Computed values

- Cs₂Se₄Si (C2/m, #12): HSE06 calculated bandgap energy 2.9 eV
- cubic F₆MgZr: r²SCAN G 39 GPa, elastic modulus (E) 102 GPa
- SeZr₃ (P4₂/n, #86): r²SCAN elongation of the equilibrium crystal habit 1, Wulff shape flatness 1.04, largest {hkl} Wulff area fraction 27 %, average surface energy γ_avg of the Wulff particle 1.49 J m-2, E_form (5 nm NP) -0.549 eV/atom, sphericity of the Wulff shape 0.96
- orthorhombic antiperovskite Ca₃GeO (Pnma, #62), gap: HSE06, wavelength: 589, thickness: 500: r2SCAN+rVV10 with independent particles and HSE06's gap polarization anisotropy of the absorption onset 0.02 eV, α(589 nm) 24.34 per μm, theoretical maximum solar cell efficiency for a film 500 nm thick 20.6 %, high-frequency dielectric constant ε_∞ in the independent-particle approximation 12.29
- SrHgSiSe4 (Ama2), As on Se's site: the study of a defect (r2SCAN+rVV10, against HSE06's band edges, with one trapped carrier's self-interaction removed) E_f(defect) at E_F = (E_V + E_C)/2 for the most favorable chemical potentials 0.72 eV
- CdKSb (P4/nmm, #129), (001)-oriented surface: r2SCAN+rVV10 work function Φ 2.2 eV
- HfO₅Y₂ (Cmcm, #63), S in an interstitial position: r2SCAN, against HSE06's band edges donor level below the CBM 3.93 eV, energy of the defect's acceptor level (E_VBM = 0) 3.11 eV, energy separation between the deepest defect level and the nearest band edge 2.68 eV
- CaMg₇O₁₆V₈ (P1̄, #2): HSE06 magnetization M 0.0 μ_B/atom
- defect chalcopyrite Al₂CdTe₄, (110)-oriented surface: r2SCAN+rVV10 (remark: may be polar) γ_surf 0.6 J m-2
- Ga₂SiTe (I4̄2d, #122): r2SCANh V/N 26 A^3/atom
- Ni₆TiZn (Cmmm, #65), (001)-oriented surface: r²SCAN γ_surf 2.2 J m-2
- MoO₅S (P4/n, #85): HSE06 V/N 11 A^3/atom